First-principles data

w-AlN, hafnium-sulfur pair (Hf(Al)–S(N)), charge +1, spin 1/2, about Cs symmetry, nucleus: Al with 4 N at 1.86 to 1.90 Å, 3.23 Å from the atom with the most spin, mean of 2 alike | PBEsol on HSE06 geometries | aluminum-27 nuclear quadrupole coupling eQV_zz/h -2.88 MHz | atomic spin population (Voronoi partitioning) 0.007 electrons